compound	symmetry	case	functional	remark	result
InGaSeTe	P63mc	sheet, 2 layers	HSE06+D3	doubtful	electron affinity 4.32 eV
Ti2VFe	P4/mmm	(110) surface, 4.1 Å film	SevenNet-l3i5 (machine-learned potential)	-	surface energy 1.65 J/m²
Zn4CdIn3Ga4	I4mm	-	PBEsol	-	density of states within about 0.4 eV of the Fermi level 0.403 states/eV per atom
VCs2OF5	I4mm	(100) face, 12.4 Å thin film	HSE06	doubtful: the run may have ended in a false, metastable or unconverged electronic or spin state	electron affinity 4.43 eV
NiPdCo6	P3m1	(11-20) face, 5.0 Å thin film	r2SCAN	-	net magnetic moment 1.58 μB per atom
TaMo3Ge4Si4	Pm	As substituting for Si (next to 3 Ge, 3 Mo, 2 Si and 2 Ta), 1 in 8	optPBE-vdW	doubtful: it includes the strain energy of another functional's geometry	substitution energy 0.01 eV
Pb7MgSe8	C2/m	-	MS-PBEl	doubtful: it includes the strain energy of another functional's geometry	formation energy -0.57 eV per atom
Zn2PdTa	P4/mmm	(110) face, 6.1 Å thin film	optB86b-vdW	doubtful: the k-mesh, or the interpolation on it, may be too coarse	work function 4.61 eV
WSi3C4	Fmm2	-	GAM	doubtful: the cells may be in different spin or electronic states, so their differences needn't come from the stated change	volume 11.1 Å³ per atom
PdNi2Fe2Mn2	Imm2	-	PBEsol	doubtful	mean distance from Ni to its 11 nearest neighbours 2.512 Å
Ir7Nb	Fm-3m	neutral C(i), supercell of 32 atoms, under iridium-rich conditions	PBEsol	-	formation energy 1.99 eV
In6AgBa	P4/mmm	Pt(Ag), on 1 of 4 sublattice sites	r2SCAN+D3(BJ)-ATM	doubtful	substitution energy -1.33 eV